Simulation summary

compound; symmetry; case; functional; result
Bi1 In1 Te1(010); Pnma; 6.7 Å film; vdW-DF3-opt2; EA 4.1 eV
Co2 Ir2 Ru1(10-10); P-3m1; 6.9 Å film; DFT (PBEsol); net magnetic moment μ 0.7 μ_B/atom